With LDA, we obtain for B at the C position in Zr2TiC [#187] (1 out of 8) (remark: doubtful: the average over energy may be far from the value at the Fermi level itself, and can even change the other way) a density of states within about 0.4 eV of the Fermi level of 0.885 states/eV per atom.
With optB86b-vdW, we obtain for Ba2Pt3AuGa4 [P-4m2] a density of states within about 0.4 eV of the Fermi level of 0.550 states/eV per atom.
With GGA-PBEsol, we obtain for MgPd2Zn [P4/mmm] a density of states within about 0.4 eV of the Fermi level of 0.228 states/eV per atom, a shear modulus (Hill average) of 56.59 GPa, a Young's modulus (Hill average) of 148.8 GPa, an elastic constant C11 of 194.2 GPa, an elastic constant C12 of 103.5 GPa and an elastic constant C13 of 114.0 GPa.
Calculations on MnPt2Ag [#123] with HSE06 yield a density of states within about 0.4 eV of the Fermi level of 0.323 states/eV per atom and a largest spin moment on one atom of 4.350 μB.